Computed values

[r2SCAN+rVV10] CdF6NiRb2 [Fm-3m], neutral rubidium vacancy, simulation box of 30 atoms (remark: not the ground state; doubtful: the run may have ended in a false, metastable or unconverged electronic or spin state): net spin moment of the cell = 7 μB, largest spin moment on one atom = 1.983 μB
[OFR2] Ag4LaSn [F-43m], neutral lanthanum vacancy, simulation box of 24 atoms: density of states within about 0.4 eV of the Fermi level = 0.312 states/eV per atom
[r2SCAN] Ni4Pt [I4/m]: lattice constant a = 5.677 Å, lattice constant c = 3.601 Å
[rMS-RPBEl] Ag3AuSn4 [Cmce] (remark: doubtful: it includes the strain energy of another functional's geometry): energy of mixing from AuSn and AgSn in the P63/mmc structure = -5.590 meV/atom
[LDA+U] Li7O6Ta [R3], cobalt substitutional on lithium (site 1 of 3), 1 in every 14 substituted: net spin moment of the cell = 2 μB, largest spin moment on one atom = 1.880 μB
[HSE06] FePd6Zn5 [C2/m], (100) surface, 13.0 Å film: theoretical band gap = 0.00 eV
[r2SCAN] Au3GeSn4Sr2 [P-4m2], neutral gold self-interstitial, 30 atoms per supercell, pure elements as reference: formation energy = 0.93 eV
[vdW-DF-cx] Se3Sn2TaTe5V [Pm] (remark: doubtful: it includes the strain energy of another functional's geometry): energy of mixing from VSn2TaSe8 and VSn2TaTe8 in the P2/m structure = 8.043 meV/atom
[SevenNet-0 (machine-learned potential)] GeO7Sc2Si [P21]: highest zone-centre vibration of the computed cell = 1098 cm⁻¹, energy of mixing from Sc2Si2O7 and Sc2Ge2O7 in the P21/c structure = 5.241 meV/atom
[PBEsol] BaCu2Ga5 [Immm], (010) surface, 17.7 Å thin film: work function = 4.02 eV
[rVV10] ClI [Cm], neutral chlorine vacancy (1-fold site), I-rich limit, 32-atom supercell: formation energy = 0.08 eV
[PET-OMat-S (machine-learned potential)] Al3Cu2Mo [Imm2]: formation energy = -0.18 eV/atom